DFT results

| Formula | Space group | Theory | Remark | ΔHf [eV atom⁻¹] |
|---|---|---|---|---|
| Zn3Cd2S2Se3 | R3m | HSE | - | -0.82 |
| HgCd2Se2Te | Cm | r²SCAN | - | -0.53 |
| CuNi3Ti2 | P-3m1 | r2SCAN+rVV10 | - | -0.33 |
| SnAg2Te3 | Cmc21 | PET-OMat-S (machine-learned potential) | - | -0.15 |
| InBiNa2Se4 | P2/m | vdW-DF-cx | doubtful: it includes the strain energy of another functional's geometry | -0.85 |
| CoZnMg2F8 | P-1 | r2SCAN+rVV10 | doubtful: it includes the strain energy of another functional's geometry | -3.18 |
| PbMn4Sc4Si3 | I4mm | HSE | - | -0.49 |
| CuGeAsS | R3m | GGA-PBEsol | - | -0.22 |